Calculated properties

| Crystal | Space group | Functional | Remark | Heat of formation [eV per atom] |
|---|---|---|---|---|
| In2B3N3As2 | R3m | LDA | doubtful: it includes the strain energy of another functional's geometry | 0.00 |
| MgGe2ZrO5 | P3m1 | LDA | doubtful: it includes the strain energy of another functional's geometry | -2.26 |
| Pt2GeSi | Pmc21 | PBEsol | - | -0.61 |
| Zr2TiTaSi4 (zirconium titanium tantalum silicide) | Pmm2 | LDA | - | -0.56 |
| Ti2NbCN2 | P3m1 | SCAN | doubtful: it includes the strain energy of another functional's geometry | -1.43 |
| AgScSSe | Cc | PET-OMat-S (machine-learned potential) | - | -1.06 |
| Ti2PtPdSi4 (titanium platinum palladium silicide) | Pm | optB88-vdW | doubtful: it includes the strain energy of another functional's geometry | -0.42 |
| TlTaSe4 (thallium tantalum selenide) | P-6m2 | LDA | doubtful: it includes the strain energy of another functional's geometry | -0.22 |